Calculated properties

At the PBEsol on HSE06 geometries level, zirconium incorporated on the hafnium sublattice complexed with a vacant oxygen site (Zr_Hf–Va_O) in monoclinic HfO2 (charge +1, spin 1/2, on the O site with 3 Hf at a mean 2.08 Å, about C1 symmetry, nucleus: Hf with 6 O at 2.03 to 2.22 Å, 3.43 Å from the atom with the most spin) (remark: the isotropic part lacks core polarization) shows an A_iso(¹⁷⁷Hf) of 61.7 MHz and a ¹⁷⁷Hf anisotropic hyperfine parameter b (A∥ = a + 2b) of 9.10 MHz.